Simulation summary

- molybdenum carbide Mo3C2 [R-3c], Ne_i defect: DFT-r2SCAN (remark: with a doubt in its output) binding energy for single-Ne insertion -5.45 eV
- iron cobalt boride FeCo10B3 [Fm-3m], Ne_i defect: DFT-r2SCAN binding energy for single-Ne insertion -3.07 eV, relaxation volume of one Ne interstitial 6.5 Å³, Ne-induced change in net cell magnetic moment (one atom added) -0.22 Bohr magnetons
- scandium zirconium nitride Sc5Zr3N8 [R-3m], Ne_i defect: DFT-r2SCAN binding energy for single-Ne insertion -6.23 eV, relaxation volume of one Ne interstitial 13.2 Å³, Ne-induced change in net cell magnetic moment (one atom added) 0.00 Bohr magnetons
- MgHf3N4 [Pm-3m], interstitial Ne: DFT-r2SCAN binding energy for single-Ne insertion -7.19 eV, relaxation volume of one Ne interstitial 12.4 Å³, Ne-induced change in net cell magnetic moment (one atom added) 0.00 Bohr magnetons
- α-GeTa3, Ne_i defect: DFT-r2SCAN binding energy for single-Ne insertion -6.45 eV, relaxation volume of one Ne interstitial 12.7 Å³, Ne-induced change in net cell magnetic moment (one atom added) 0.00 Bohr magnetons
- monoclinic cobalt monogermanide, Ne_i defect: DFT-r2SCAN (remark: with one Co atom pushed out of its site, with the framework broken) binding energy for single-Ne insertion -3.78 eV
- magnesium silicide MgSi [P2_1/m], Ne_i defect: DFT-r2SCAN binding energy for single-Ne insertion -2.41 eV, relaxation volume of one Ne interstitial 20.2 Å³, Ne-induced change in net cell magnetic moment (one atom added) 0.00 Bohr magnetons
- Ba-Zn-Ga compound Ba2ZnGa [P2_1/m], Ne_i defect: DFT-r2SCAN binding energy for single-Ne insertion -0.84 eV, relaxation volume of one Ne interstitial 16.8 Å³, Ne-induced change in net cell magnetic moment (one atom added) 0.23 Bohr magnetons
- hafnium titanium carbide Hf5TiC5 [C2/m], Ne_i defect: DFT-r2SCAN binding energy for single-Ne insertion -4.52 eV, relaxation volume of one Ne interstitial 7.3 Å³, Ne-induced change in net cell magnetic moment (one atom added) 0.00 Bohr magnetons
- Ge3SiTi4 [P2_1/m], Ne_i defect: DFT-r2SCAN binding energy for single-Ne insertion -5.68 eV, relaxation volume of one Ne interstitial 16.4 Å³, Ne-induced change in net cell magnetic moment (one atom added) 0.00 Bohr magnetons
- Ni-Cu compound Ni3Cu [I4/mmm], Ne_i defect: DFT-r2SCAN binding energy for single-Ne insertion -7.88 eV, relaxation volume of one Ne interstitial 20.2 Å³, Ne-induced change in net cell magnetic moment (one atom added) 0.56 Bohr magnetons
- Zr-Nb-Al compound ZrNbAl6 [P4/mmm], Ne_i defect: DFT-r2SCAN (remark: with the framework broken) binding energy for single-Ne insertion -5.72 eV
- rutile (titanium dioxide), Ne_i defect: DFT-r2SCAN binding energy for single-Ne insertion -3.56 eV, relaxation volume of one Ne interstitial 16.3 Å³, Ne-induced change in net cell magnetic moment (one atom added) 0.00 Bohr magnetons
- AsIn2P [P-4m2], Ne_i defect: r2SCAN+rVV10 binding energy for single-Ne insertion -1.02 eV, relaxation volume of one Ne interstitial 8.8 Å³, Ne-induced change in net cell magnetic moment (one atom added) 0.00 Bohr magnetons